Simulation summary

Q: What does r²SCAN+rVV10 give for the reaction N-H* + Hf(NMe2)4 → N-Hf(NMe2)3* + HNMe2 (Hf(NMe2)4 = tetrakis(dimethylamido)hafnium) at a full inhibitor layer of CF3COOH (bound by CF3COOH + NH2* → C2O2F3* + NH3; 3.4 per nm²) on amorphous Si3N4 with surface densities of 4.3 NH2 and 4.3 NH per nm² (A = 1.16 nm² per cell) (remark: one patch of a glass that a learned potential made; the slab has a lower form)?
A: The shorter of the two H-N distances involved in the reaction at the transition state is 1.27 Å, the longer reacting H-N distance at the transition state is 1.38 Å, the shorter of the two Hf-N distances involved in the reaction at the transition state is 2.22 Å and the longer reacting Hf-N distance at the transition state is 3.91 Å.

Q: What does r²SCAN+rVV10 give for the reaction [C6H5N]H* + Hf(NEtMe)4 → [C6H5N]Hf(NEtMe)3* + HNEtMe (Hf(NEtMe)4 = tetrakis(ethylmethylamido)hafnium) at a full inhibitor layer of aniline (bound by aniline + OH* → C6H6N* + H2O; 4.2 per nm²), less one molecule per cell, on non-crystalline HfO2 with 6.7 surface OH groups per square nanometer (A = 1.19 nm² per cell) (remark: one patch of a glass that a learned potential made)?
A: The shorter of the two H-N distances involved in the reaction at the transition state is 1.20 Å, the longer reacting H-N distance at the transition state is 1.42 Å, the shorter of the two Hf-N distances involved in the reaction at the transition state is 2.19 Å and the longer reacting Hf-N distance at the transition state is 3.98 Å.